Computed values

gaseous SiF3(iPr-amd), name: (N,N'-diisopropylacetamidinato)trifluorosilane; ωB97X-D3(BJ); q_Hirshfeld(Si): 0.51 e; lowest F Hirshfeld atomic charge: -0.23 e; most positive stockholder (Hirshfeld) charge of any F atom: -0.21 e; Hirshfeld charge of the N,N'-diisopropylacetamidinate ligand: 0.15 e